Calculated properties

the Ge_Cu substitutional defect at the (112) symmetric [1-10]-tilt grain boundary in θ-CuAl2 (solute swapped for a Cu atom 1.5 Å from the plane of the boundary, one per 0.83 nm² of boundary area) was studied in r2SCAN (remark: not checked against measurements), where its energy change on moving the solute from a substitutional site in bulk CuAl2 to the segregation site equals 0.10 eV.